compound  symmetry  system  functional  heat of formation [eV per atom]
KAgBi₂S₄  Cmc2₁  -  r2SCAN+D3  -0.62
KAu₃As₂  P1  no spin  DFT (r2SCAN)  -0.26
CsKSrSn4  R3m  -  DFT (PBE)  -0.36
Ba2HgBi6  Fm-3m  -  r2SCAN+rVV10  -0.43